Computed values

TaCsTeO₆ (space group No. 74); HSE06; atomic volume 15.2 Å3/atom
ScInO3 (space group Ibca); r²SCAN; atomic volume 12.5 Å3/atom
RbScAl4CSe6 (space group F-43m); r²SCAN+rVV10; bulk modulus K 74 GPa
MoScO₃ (space group No. 62); r²SCAN; ρ 5.65 g/cm3; energy above the lowest-energy combination of other phases 172 meV atom⁻¹; cohesive energy 6.33 eV per atom